DFT results

amorphous InGaZnO4 of low density (5.53 g/cm³), O atom (bonded to 1 In and 2 Ga at 1.87 to 2.07 Å), defect-free, quenched sample 5 by LAK on r2SCAN geometries (remark: such values missed their lab check; a learned potential made the glass) -> ¹⁷O quadrupolar coupling constant C_Q 4.84 MHz